r2SCAN ΔSCF on r2SCAN+rVV10 geometries predicts that a surface Al atom (bonded to F and 3 N; 1.7 Å below the adsorbate-free surface's top heavy atom) beside intact adsorbed NH3 on partially F-terminated AlN(0001) (three F to every four top Al atoms) (coverage 1.00 × 10¹⁴ cm⁻²) (remark: its lab check passed, but had no case like this; the slab has an unscreened polarization field; the slab's own field lowers the top's lines by roughly 0.55 eV against the substrate's; its calibration, in a metal, may not carry over; a bond of the surface opens) has an E_B(Al 2p3/2) (adsorbate-free surface E_vac = 0, calibrated to one experimental line) of 79.83 eV.
PBEsol ΔSCF on r2SCAN+rVV10 geometries gives a surface Al atom (bonded to 3 O, and to I of the adsorbate; 0.2 Å above the adsorbate-free surface's top heavy atom) beside intact adsorbed HI on bare α-Al2O3(0001) (coverage 0.73 per nm²) (remark: its lab check passed, but had no case like this; its calibration, in a metal, may not carry over; at best metastable, as a reacted form is lower) an E_B(Al 2p3/2) (adsorbate-free surface E_vac = 0, calibrated to one experimental line) of 78.56 eV.